{"formula": "MgYPd4", "sg": "F-43m, no. 216", "xc": "HSEsol", "lowest optical phonon at the zone centre (negative if imaginary) [cm⁻¹]": -41.21}
{"formula": "TaWV2S8", "sg": "Pmm2, no. 25", "xc": "r²SCAN", "remark": "doubtful: it includes the strain energy of another functional's geometry", "formation energy [eV/atom]": -1.05}